DFT results

At the HSE level, monoclinic CrYBr6 (C2) shows a calculated band gap of 3.0 eV.
According to r²SCAN+rVV10, monoclinic C4H12CuN10O8 (P2_1/c) has a Bader partial charge averaged over Cu sites of 1.13 e, a Bader partial charge averaged over C sites of 1.13 e, a Bader partial charge averaged over O sites of -0.56 e, a Bader partial charge averaged over N sites of -0.67 e and a Bader partial charge averaged over H sites of 0.46 e.
According to HSE, rhombohedral Zr3ScF15 (R-3c) has a calculated band gap of 7.9 eV.
At the r²SCAN level, cubic Fe3Ta (Fm-3m) shows a volume per atom of 13 Å³/atom.
According to r²SCAN+U, Fe3TiO6 (P1) has an electric field gradient (EFG) Vzz at titanium nuclei of 2.17 ×10²¹ V/m², a η of the EFG at Ti of 0.29, an unsigned quadrupole coupling constant (QCC) of Ti of 12.9 MHz and a frequency of the uppermost Ti NQR line of 2.75 MHz.
At the r²SCAN level, VNi6 (R-3m) shows a V 3d orbital occupancy per atom of 3.9, a vanadium 3d band centre (filled states only, Fermi level at zero) of -2.73 eV, a Ni 3d orbital occupancy per atom of 8.8 and a nickel 3d band centre (filled states only, Fermi level at zero) of -1.98 eV.
According to r²SCAN, monoclinic Cu2SiS3 has a Bader volume averaged over Cu sites of 13.3 Å^3, a Bader volume averaged over Si sites of 6.7 Å^3 and a Bader volume averaged over S sites of 23.8 Å^3.
According to r²SCAN, Y2Ir4AlGe3 (P-4m2) has a calculated band gap of 0.0 eV.
According to r²SCAN, orthorhombic Bi2O5B (Cmc2_1) has an ε2^inter(3 eV) of 0.94 and an ε2^inter(5 eV) of 3.5.
At the r²SCAN level, tetragonal YCaSi4 (I-4m2) shows a reflectivity (450 nm) of 49 %, a reflectivity (550 nm) of 54 %, a reflectivity (633 nm) of 57 % and a reflectivity (650 nm) of 58 %.
At the r²SCAN+U level, triclinic Fe2CrTi3P6O24 (P1) shows a Bader volume averaged over Fe sites of 11.2 Å^3, a Bader volume averaged over Cr sites of 7.6 Å^3, a Bader volume averaged over Ti sites of 7.2 Å^3, a Bader volume averaged over P sites of 2.8 Å^3 and a Bader volume averaged over O sites of 15.2 Å^3.
According to r²SCAN, monoclinic Pu5Cr2S12 (C2/m) has a saturation magnetization of 0.76 T.